| Crystal | Symmetry | Case | Method | Remark | Result |
|---|---|---|---|---|---|
| ordered Y2OI0.5Br1.5 | Cm | - | r2SCAN+D3(BJ) | - | formation enthalpy -2.58 eV per atom |
| K4Ba4Hg4BiSb3 | P-43m | - | HSE06 | doubtful: the k-points may have missed a band edge, or a crossing of bands | calculated VBM–CBM gap 1.27 eV |
| intermetallic Ta2Pd4AgHg2 | C2/m | - | PET-OMAD-S (machine-learned potential) | - | formation enthalpy -0.17 eV per atom |
| NaLi2Rh3S6 (sodium lithium rhodium sulfide) | R-3 | - | SOGGA | - | K0 76 GPa |
| Zr3Ir2NiZnAl2 | Cm | Ti substituting for Zr (site 1 of 2), 1 in 9 | r²SCAN | - | N(E) within ~0.4 eV of EF 0.545 states/eV per atom |
| Y5Bi4Se | I4/m | (100) surface, 14.5 Å film | HISS | doubtful: it includes the strain energy of another functional's geometry | E_surf 0.75 J/m^2 |
| ordered Mg0.25Cd0.5Zn0.25S | P-42m | - | PBEsol | - | formation enthalpy -0.86 eV per atom |
| intermetallic TaMo3 | P4/mmm | neutral Mo vacancy (site 3 of 4), supercell of 32 atoms | optB88-vdW | - | N(E) within ~0.4 eV of EF 0.708 states/eV per atom |
| Mn4NiAuN2 (manganese nickel gold nitride) | P-6m2 | - | SevenNet-0 (machine-learned potential) | without LO-TO splitting | highest-frequency Γ mode without LO–TO splitting 358 cm^-1 |
| Y6Al2N (yttrium aluminum nitride) | Fm-3m | (111)-oriented surface, 21.9 Å thick film | PBEsol | - | E_surf 1.16 J/m^2 |
| Cs2RbMnO4 (cesium rubidium manganese oxide) | Imm2 | - | PBEsol | without LO-TO splitting | highest-frequency Γ mode without LO–TO splitting 804 cm^-1 |
| SiBiTe3 | P-31m | - | LDA | - | reciprocal of the direction-averaged inverse hole effective mass 0.209 mₑ; isotropic shear modulus μ (Hill approximation) 14.53 GPa; aggregate Young's modulus Y (VRH) 36.97 GPa; single-crystal elastic constant C11 63.28 GPa; single-crystal elastic constant C12 21.74 GPa; single-crystal elastic constant C13 15.47 GPa |
| MgHfAs2 (magnesium hafnium arsenide) | R-3m | (11-20)-oriented surface, 11.4 Å thick film | PBEsol | - | work function φ 4.48 eV |
| RbLiCrO4 (rubidium lithium chromium oxide) | P31c | neutral Li vacancy, relative to the pure elements, supercell of 42 atoms | r²SCAN | - | ΔEf 5.83 eV |
| In2GaAl2Sb5 | I-4m2 | (100) surface, 6.7 Å film | HSE06 | - | calculated VBM–CBM gap 0.53 eV |
| Nb2W3Mo4 | P-3m1 | - | r²SCAN | - | N(E) within ~0.2 eV of EF 0.437 states/eV per atom |